Computed values

UIr2Zn20 [Fd-3m] was studied in r2SCAN meta-GGA, where its states at the Fermi level per eV per atom of its element (U 6d) equals 0.47, its states at the Fermi level per eV per atom of its element (U 5f) equals 1.81, its states at the Fermi level per eV per atom of its element (Ir 5d) equals 0.20 and its states at the Fermi level per eV per atom of its element (Zn 3d) equals 0.005. Within r2SCAN+rVV10, RbBePaSe4 [P21/m] is found to have an electrons per atom (filled shells, Rb 4p) of 6.0, a band centre from the valence band top (filled shells, Rb 4p) of -10.95 eV, an electrons per atom (filled shells, Pa 6d) of 2.7, an electrons per atom (filled shells, Pa 5f) of 1.6, a band centre from the valence band top (filled shells, Pa 5f) of -1.67 eV and an electrons per atom (filled shells, Se 4p) of 4.4. orthorhombic CaLa2Zn4Si4 [Immm] was studied in r2SCAN meta-GGA, where its permittivity at 633 nm (ε1) equals 9.9 and its permittivity at 633 nm (ε2) equals 21. Within r2SCAN meta-GGA, orthorhombic MoMnCo [Imma] is found to have a log moment slope with log volume of 1.57 and a hydrostatic bulk modulus of 218 GPa.